Calculated properties

Zr3AlC2 MAX phase, at 300 K | DFT-r2SCAN | cubic anharmonic force as a percentage of the harmonic force at classical thermal displacements: 12 | Γ_4ph as a percentage of Γ_total for heat-carrying phonons: 5 | percentage of lattice thermal conductivity from wave-like tunnelling: 2